{"formula": "ordered Ga₀.₅Al₀.₅N", "sg": "#156", "case": "mobile holes (h⁺)", "xc": "HSE06 + SOC", "highest power factor over relaxation time (300 K) [×10¹⁰ W/(m K² s)]": 13, "highest power factor over relaxation time (600 K) [×10¹⁰ W/(m K² s)]": 40, "highest power factor over relaxation time (900 K) [×10¹⁰ W/(m K² s)]": 67}
{"formula": "BaLaCuTe3", "sg": "Pnma", "xc": "r2SCAN and r2SCAN+rVV10", "static dielectric constant": 14.5}
{"formula": "SrAl₂O(BO₃)₂", "sg": "#167", "xc": "r2SCAN meta-GGA", "nearest neighbours (B–O) [Å]": 1.37, "nearest neighbours (Al–O) [Å]": 1.68, "nearest neighbours (Sr–O) [Å]": 2.55}
{"formula": "KC3O5N4H", "sg": "P-1", "case": "holes", "xc": "HSE06 + SOC", "remark": "The holes are so heavy that they may hop rather than move in bands, which the calculation assumes", "highest power factor over relaxation time (300 K) [×10¹⁰ W/(m K² s)]": 1.6, "highest power factor over relaxation time (600 K) [×10¹⁰ W/(m K² s)]": 1.8, "highest power factor over relaxation time (900 K) [×10¹⁰ W/(m K² s)]": 1.5}
{"formula": "Ba2Te3", "sg": "P-1", "case": "at 300 K", "xc": "r2SCAN+rVV10", "cubic forces at classical thermal displacements percent of harmonic": 24, "four phonon percent of heat carrying phonons scattering": 10, "tunnelling percent of conductivity": 11}
{"formula": "wurtzite-derived Zn₃WN₄", "xc": "r2SCAN meta-GGA", "elastic constant (C11) [GPa]": 257, "elastic constant (C12) [GPa]": 124, "elastic constant (C13) [GPa]": 107, "elastic constant (C22) [GPa]": 254, "elastic constant (C23) [GPa]": 106, "elastic constant (C33) [GPa]": 276}
{"formula": "gamma-TeO₂", "case": "inner-shell 1s electrons of O atoms", "xc": "HSE06 hybrid DFT", "binding energy from the valence band top [eV]": 527.49}
{"formula": "AgBiMo₂O₈", "sg": "#82", "case": "mobile holes (h⁺)", "xc": "HSE06 + SOC", "remark": "The holes are so heavy that they may hop rather than move in bands, which the calculation assumes", "Seebeck coefficient at 600 K (doping 1e+18 per cm³) [μV/K]": 824, "Seebeck coefficient at 600 K (doping 1e+19 per cm³) [μV/K]": 626, "Seebeck coefficient at 600 K (doping 1e+20 per cm³) [μV/K]": 428, "Seebeck coefficient at 600 K (doping 1e+21 per cm³) [μV/K]": 230}